DFT results

SnAgPd2 in P4/mmm, No. 123 by PBEsol+DMFT → theoretical Eg 0.00 eV
InAgNiMg in F-43m, No. 216 by HSE06 → theoretical Eg 0.00 eV
Co3PtGeSi3 in R3, on the lattice of Co3NiGeSi3 by HSE06 → theoretical Eg 0.00 eV
CdCN2 in R-3m, No. 166 by mTASK → theoretical Eg 3.60 eV